DFT results

[optB88-vdW//rev-vdW-DF2] MoOF₄* → MoF₄* + O* on Mo(110) precovered with 10.7 H/nm², 1.12 nm² cell (remark: the same calculation in rev-vdW-DF2 missed its lab check on clean surfaces' barriers): reaction barrier measured from the adsorbed reactant = 0.24 eV, apparent activation energy relative to the gas-phase reactant = -2.77 eV, E_TS(covered) − E_TS(clean), both relative to the gas phase = 0.82 eV
[harmonic transition-state theory on RPBE//rev-vdW-DF2] Ru(CH₃CH(CH₂)CH₃)Cl(CO)₃* + H* → RuCl(CO)₃* + CH₃CH(CH₃)CH₃* on the Al/Ru-terminated RuAl(110) surface (remark: a ligand is bound by another atom than usual; a much lower path may exist): lg(k_f/s⁻¹) at 200 °C, site-normalised, unit coverages = -2.3, lg(k_f/s⁻¹) at 300 °C, site-normalised, unit coverages = 0.6, lg(k_f/s⁻¹) at 400 °C, site-normalised, unit coverages = 2.7